Crystal, Symmetry, Functional, Result
F6RhSb, "R-3, #148", SCAN+rVV10, theoretical direct band gap 2.294 eV
CMgSc2Sn, "P4/mmm, #123", DFT-PBEsol, ρλ figure of merit for basal-plane transport 74.56 10⁻¹⁶ Ω m²; out-of-plane (c-axis) ρλ product 51.81 10⁻¹⁶ Ω m²; Poisson's ratio ν_H in the Hill approximation 0.172; longitudinal wave speed c_L in a polycrystal 6.712 km/s; aggregate shear-wave velocity V_S 4.223 km/s; Debye temperature from elastic constants 531.3 K